DFT results

PBEsol gives Pt2CuGa in I4/mmm a bulk modulus of 221 GPa.

LDA predicts that CsMgAgSe2 in Cmme, orthorhombic has an average volume per atom of 28.1 A^3/atom.

PBEsol+DMFT gives CaRuAl2 in P4/mmm, tetragonal a long-time d-shell moment in the paramagnet (maximum over sites) of 0.060 μ_B, a maximum equal-time d-shell moment of 1.369 μ_B and a ratio of the quasiparticle effective mass to the band mass of 1.037.

PBEsol gives Ta4WCr in P4/mmm, tetragonal a single-crystal elastic constant C33 of 333.3 GPa, a single-crystal elastic constant C44 of 31.11 GPa, a Voigt-Reuss-Hill Poisson ratio ν_VRH of 0.399, a polycrystalline longitudinal elastic wave velocity v_l of 4.257 km s⁻¹, a shear sound speed (polycrystalline) of 1.746 km s⁻¹ and an elastic-constant Debye temperature T_D of 232.3 K.

r2SCAN gives VW2MoSi8 in Pmmm, orthorhombic a mass per unit volume of 7.756 g/cm³, a mean NN distance of 2.568 Å, a lattice parameter a of 3.188 Å, a unit-cell parameter b of 6.364 Å, a unit-cell edge length c of 7.800 Å and an average nearest-neighbor distance at the 10-coordinate V site of 2.564 Å.

LDA predicts that Pd7Al in Fm-3m has a density of states within about 0.2 eV of the Fermi energy of 1.362 states/eV per atom.

LDA gives Sc2GaZr3N6 in C2/m, monoclinic a calculated band gap E_g of 0.00 eV.

PBEsol predicts that CsAlTe2 in C2, monoclinic (on the lattice of CsGaTe2) has a mean NN distance of 2.910 Å and an average nearest-neighbor distance at the 4-coordinate Al site of 2.631 Å.

r2SCAN gives BaRu2C2 in I4/mmm, tetragonal (remark: without LO-TO splitting) a maximum zone-center phonon frequency (no LO-TO splitting) of 521 1/cm.

MACE-MPA-0+D3(BJ) (machine-learned potential) predicts that AgInSTe in Cc, monoclinic has a formation energy from the elements of -0.33 eV per atom.

r2SCAN gives TaNb2Au6Pb3 in Cmmm, orthorhombic a mass per unit volume of 14.70 g/cm³, a mean NN distance of 2.904 Å, a lattice parameter a of 4.338 Å, a unit-cell parameter b of 13.00 Å, a unit-cell edge length c of 8.692 Å and an average nearest-neighbor distance at the 12-coordinate Pb site of 3.221 Å.

r2SCAN gives Al3GaN2As2 in Cmm2, orthorhombic a formation energy from the elements of -0.60 eV per atom.

SevenNet-l3i5 (machine-learned potential) gives Ba2Sn3O8 in C2/m, monoclinic (-1.5% biaxial strain in the (001) plane) a strain energy of 2.827 meV/atom and an average of the two in-plane principal stresses (tension taken as positive) of -1.809 GPa.

LAK predicts that Sr3SSe2 in P-3m1, trigonal (+1% uniaxial strain along [1-100]) has a strain energy of 0.576 meV/atom and a stress along the uniaxial loading direction (positive for tension) of 0.715 GPa.

r2SCAN predicts that TaNiAl2 in P4/mmm, tetragonal has a density of states within about 0.2 eV of the Fermi energy of 0.433 states/eV per atom, an average Fermi velocity of 4.486 10⁵ m/s, a free-carrier plasma energy averaged over all directions of 4.745 eV, a ħω_p,ab of 4.958 eV, a free-carrier plasma energy in the c direction of 4.287 eV and a direction-averaged resistivity scaling figure of merit (ρ_0λ) of 12.27 10⁻¹⁶ Ω m².

PET-MAD-S 1.6 (machine-learned potential) predicts that ZrMo5C6 in P4/mmm has a lowest Γ-point phonon frequency excluding acoustic modes (imaginary reported as negative) of -112.7 1/cm.

rVV10 predicts that CdSb2S4 in C2/m, monoclinic has a formation energy from the elements of -0.48 eV per atom.

r2SCAN predicts that BaEu5Ca2Mg4 in I4/mmm, tetragonal has an average volume per atom of 38.0 A^3/atom.

PET-MAD-S 1.6 (machine-learned potential) predicts that ZnBe4S2Se3 in Imm2, orthorhombic (remark: without LO-TO splitting) has a maximum zone-center phonon frequency (no LO-TO splitting) of 607 1/cm.

PBEsol gives Lu2RuP in Amm2, orthorhombic a mass per unit volume of 10.60 g/cm³, a mean NN distance of 2.626 Å, a lattice parameter a of 3.857 Å, a unit-cell parameter b of 3.868 Å, a unit-cell edge length c of 10.12 Å and an average nearest-neighbor distance at the 7-coordinate Lu site of 2.853 Å.

WC predicts that MoNi2Al in P6_3/mmc, hexagonal has an average volume per atom of 12.8 A^3/atom.

r2SCAN predicts that Mg2Sn2P3As in C2, monoclinic (+1.5% biaxial strain in the (001) plane) has an average volume per atom of 26.1 A^3/atom.

LDA gives Cu3AsTe2Se2 in C2, monoclinic (+3% uniaxial strain along [001], other dimensions held) a density of states within about 0.2 eV of the Fermi energy of 0.451 states/eV per atom.

PBEsol gives LaZnAl3 in I-4m2, tetragonal a lowest Γ-point phonon frequency excluding acoustic modes (imaginary reported as negative) of 67.32 1/cm, a basal-plane resistivity due to electron-phonon scattering at room temperature of 25.06 μΩ·cm, a phonon-limited resistivity along the c axis at room temperature of 27.46 μΩ·cm, an EPC constant λ of 0.269 and an average distance an electron travels between collisions at room temperature of 10.26 nm.